First-principles data

orthorhombic HfInCuSe4 (space group Imma), Zn_Cu, site fraction 1/4 | DFT (r2SCAN) | ΔE_sub -0.39 eV
AuAgS4 (space group P2/c) | DFT-PBEsol (remark: doubtful: it relaxed to a cell whose proportions differ from the given one's by over 8%) | average volume per atom 19.7 Å3/atom
monoclinic AuRb3KBr2Cl (space group Pm) | DFT (r2SCAN) | ρ 3.655 g cm⁻³ | mean nearest-neighbour distance 3.338 Å | a-axis length 8.301 Å | b 4.787 Å | c-axis length 8.330 Å | conventional unit cell angle β 109.3 °
TiCrAl6 (space group P4/mmm) | DFT-PBEsol | calculated band gap 0.00 eV
orthorhombic Ga2GeO5 (space group Pnnm), P_O (site 2 of 4), site fraction 1/20 | optB86b-vdW | net magnetic moment of the simulation cell (spin only) 1 μB | largest on-site spin moment 0.313 μB
monoclinic Zn4Ag8La (space group C2/m), C_i^{0}, supercell size: 26 atoms | DFT-PBEsol | N(E) within ~0.4 eV of EF 0.371 states/eV per atom
CaTl2O4 (space group Cmcm) | GW (G₀W₀@r2SCAN) | calculated largest spacing between adjacent energy levels near the Fermi level 0.757 eV | calculated E_LUMO − E_HOMO 0.757 eV
tetragonal GeS2 (space group P4_2/nmc), In_Ge, site fraction 1/18 | r2SCAN+D3(BJ) | a-axis length 3.485 Å | c-axis length 11.08 Å | ⟨dNN⟩ (dopant site, 4-fold coordination) 2.446 Å | relative variation of the volume per atom 1.210 %
SiS2, (010)-cut slab, approx. thickness 12 Å, Se instead of the outermost S | DFT (r2SCAN) | ionization potential 6.51 eV
monoclinic ThLi2Cs2Se4 (space group C2/m), V_Se^{0} (4-fold site), supercell size: 27 atoms | hybrid DFT (HSE06) | calculated largest spacing between adjacent energy levels near the Fermi level 2.446 eV | calculated E_LUMO − E_HOMO 0.196 eV | net magnetic moment of the simulation cell (spin only) 0.000 μB | largest on-site spin moment 0.002 μB
SrCa2O3 (space group P-3m1), (10-10) surface, 9.0 Å film | TPSS (remark: doubtful: it includes the strain energy of another functional's geometry) | surface energy per unit area 1.88 J/m^2
tetragonal CuAgLaGe2 (space group I-4m2), V_La^{0}, 25-atom supercell, elemental reference states | r2SCAN+SOC (remark: doubtful: it includes the strain energy of another functional's geometry) | ΔEf 4.65 eV